Computed values

tetragonal Pt4MgCa2Si3 (P-4m2) by r2SCAN+rVV10 → DOS within ~0.4 eV of E_F 0.482 states/eV per atom
2H-TaS2 (P63/mmc), Rh substituting for Ta, 1 in 8 by optB86b-vdW (remark: doubtful: the cells may differ in a second way, such as a distortion that only some of them made, so their differences needn't come from the stated change) → DOS within ~0.4 eV of E_F 0.406 states/eV per atom
ScAg3Al2 (P63/mmc) by DFT-HSE06 → DOS within ~0.4 eV of E_F 0.353 states/eV per atom
TaW2S6 (Cm), neutral S vacancy (site 4 of 6), 27-atom cell by r2SCAN+D3(BJ)-ATM → DOS within ~0.4 eV of E_F 0.340 states/eV per atom